First-principles data

HSE06 run on interstitial C near the interface of nitrided SiO2 on 4H-SiC(11-20), 0.9 Å into the 4H-SiC from interface 2, bonded to 1 O at charge +2, bonded to 1 N + 3 Si at charge -2 (remark: one site in one model; this method missed its lab check) finished: vertical level above valence band of 4H-SiC (charge +1 to 0) = 1.70 eV, relaxation energy after the vertical transition (charge +1 to 0) = 0.68 eV, vertical level above valence band of 4H-SiC (charge 0 to +1) = 0.32 eV, relaxation energy after the vertical transition (charge 0 to +1) = 0.69 eV, mass-weighted displacement ΔQ between the charge states (+1/0) = 1.6 amu^½ Å
HSE06 run on interstitial carbon close to the interface of Al2O3 with the (0001) face of 4H-SiC, 1.0 Å into the amorphous Al2O3 from interface 1, the Si face, (0001), of 4H-SiC against Al2O3, bonded to 1 O + 1 Si at charge +2, bonded to 1 Al + 1 H + 1 O + 1 Si at charge -2 (remark: one site in one model; includes a wider rearrangement of the stack; this method missed its lab check) finished: vertical level above valence band of 4H-SiC (charge +2 to +1) = 2.55 eV, relaxation energy after the vertical transition (charge +2 to +1) = 1.45 eV, vertical level above valence band of 4H-SiC (charge +1 to +2) = -0.20 eV, relaxation energy after the vertical transition (charge +1 to +2) = 1.30 eV, mass-weighted displacement ΔQ between the charge states (+2/+1) = 3.2 amu^½ Å